Simulation summary

Experiment gives undoped LiNbO3 (R3c) a band gap of 4.0 eV (approximate value). HSE06 predicts that a Hf substitutional on Li (Hf_Li) in trigonal lithium metaniobate (site fraction 1/8) (remark: doubtful: the moment doesn't fit the electron count, so bands are partly filled on this k-mesh) has a theoretical widest gap near the Fermi level of 4.186 eV, a theoretical gap between filled and empty levels of 0.000 eV, a net spin moment of the cell of 1.748 μB and a largest spin moment on one atom of 0.227 μB.
r2SCAN+D3(BJ) gives a Si substitutional on B (Si_B) (site 1 of 2) in boron disulfide (P2₁/c) (site fraction 1/16) a theoretical widest gap near the Fermi level of 1.678 eV and a theoretical gap between filled and empty levels of 0.440 eV.
HISS predicts that Ga₈NP₇ (R3) has a theoretical widest gap near the Fermi level of 0.886 eV and a theoretical gap between filled and empty levels of 0.886 eV.
HSE06 gives Ge₅Si (P6̄m2) a theoretical widest gap near the Fermi level of 0.632 eV and a theoretical gap between filled and empty levels of 0.632 eV.